Calculated properties

CdGa2Se2S2 (C2) / r2SCAN+rVV10 / energy separation between the two highest valence bands 0.04 eV
Cs3PtO4 (I4/mmm) / r²SCAN / distance between the nearest platinum and oxygen atoms 1.89 Å / distance between the nearest cesium and oxygen atoms 2.96 Å
Ga2GeO4 (Ama2) / r²SCAN / elastic constant C44 12.2 GPa / elastic constant C55 45.9 GPa / elastic constant C66 18.6 GPa
Ru2TaSn (I4/mmm) / r²SCAN (remark: metallic, and in good metals electrons carry most of the heat) / bulk modulus divided by modulus of rigidity 2.28 / vl 5.45 km s⁻¹ / transverse speed of sound 2.87 km s⁻¹ / average sound velocity 3.20 km s⁻¹ / Debye temperature (ΘD) 379 K / minimum lattice thermal conductivity κ_min 0.98 W/m-K